First-principles data

sp²-bonded a-BN, reaction B-N + H2S → B-SH + H-N of one molecule with one B-N bond, at one 1.48 Å bond picked for a low transition state and for a low product, with the attacked B bonded to 3 N, and the leaving N to 3 B at angles of 102° and 143° to the bond by r2SCAN+rVV10 (remark: not checked against measurements; the glass is a bond-switching model) → energy of the molecular precursor state relative to the gas-phase molecule plus the empty glass -0.53 eV
porous carbon-doped oxide (SiCOH) with a methyl-to-silicon ratio of 2:3 (Si27C18O45H54 supercell), reaction Si-O + H2S → Si-SH + H-O of one molecule with one Si-O bond, at one 1.61 Å bond picked for a low transition state, with the attacked Si bonded to 4 O, and the leaving O to 2 Si at an angle of 146° to the bond by rev-vdW-DF2 on r2SCAN+rVV10 geometries (remark: not checked against measurements; the glass is a bond-switching model) → energy of the molecular precursor state relative to the gas-phase molecule plus the empty glass -0.37 eV